Fm$\bar{3}$m Pd(100)/Pnma SrGd$_{2}$O$_{4}$(001) contact | r2SCAN+rVV10 with HSE06 band edges (remark: this method failed a lab check: a barrier's change between two metals on one substrate; 4f levels left out) | n-type Schottky barrier height: 2.68 eV | p-type Schottky barrier height: 2.41 eV
Cmcm InVO$_{4}$(011)/Pm$\bar{3}$m PbTiO$_{3}$(100) heterointerface | r2SCAN+rVV10 with HSE06 band edges | valence band discontinuity ΔE$_{v}$ (positive if higher in the film): -1.92 eV | conduction band discontinuity ΔE$_{c}$ (positive if higher in the film): 0.0212 eV
Pna2$_{1}$ MgGeN$_{2}$(010)/I$\bar{4}$ Cu$_{2}$ZnSnS$_{4}$(001) heterointerface, lattice match 3 | r2SCAN+rVV10 with HSE06 band edges | valence band discontinuity ΔE$_{v}$ (positive if higher in the film): -1.33 eV | conduction band discontinuity ΔE$_{c}$ (positive if higher in the film): 1.51 eV
Fm$\bar{3}$m Pd(100)/I4/mmm Gd$_{2}$BiO$_{2}$(001) interface | r2SCAN+rVV10 | work of separation: 3.75 J m⁻² | minimum distance across the interface d$_{min}$: 3.04 Å | contact potential difference Φ(film) − Φ(substrate): 1.21 eV